Computed values

DFT-r2SCAN run on ZnAl [R-3m] finished: crystallographic density D_x = 5.07 g/cc, energy above the lowest-energy combination of other phases = 21 meV per atom, cohesive energy (E_coh) = 2.51 eV atom⁻¹, N(E_F) = 0.32 per eV per atom
DFT-r2SCAN run on defect chalcopyrite CdGa2Te4 [I-4] finished: (∂E_g/∂T)_V at T ≈ 300 K (fixed cell, r²SCAN phonons) = -0.532 meV/K
r²SCAN+rVV10 run on Bi2Ni9S8 [P4/mmm] finished: spin polarization P of the electric current (P < 0 for minority spin) = 0.0 %, rms Fermi velocity = 2.80 10⁵ m/s, lowest plasma frequency ω_p along any direction = 2.03 eV, product of bulk resistivity and electron mean free path = 33.4 10⁻¹⁶ Ω m², ρλ along the best axis = 28.1 10⁻¹⁶ Ω m², ρ × λ (worst-case axis) = 36.8 10⁻¹⁶ Ω m²
r²SCAN+rVV10 run on InSiSe3 [R-3] finished: magnetic moment per atom = 0.00 Bohr magnetons per atom
DFT-r2SCAN run on ScRbO2 [P63/mmc] finished: shear modulus μ = 62.9 GPa, tensile modulus = 158 GPa
linear response in PBEsol run on Pa2O2N [P-3m1] finished: electron-phonon coupling constant = 0.32
GW (G₀W₀@r²SCAN) run on GaAl2AsS3 [Cm], start: r²SCAN finished: calculated electronic band gap = 2.70 eV
r²SCAN+rVV10 run on CdBa2As2 [Ibam], temperature: 300 finished: four-phonon (4ph) share of scattering among the phonons responsible for heat transport at 300 K from the Peierls–Boltzmann equation in r2SCAN = 8 %, phonon mean free path at 50% cumulative lattice thermal conductivity at 300 K (BTE, r2SCAN) = 18.5 nm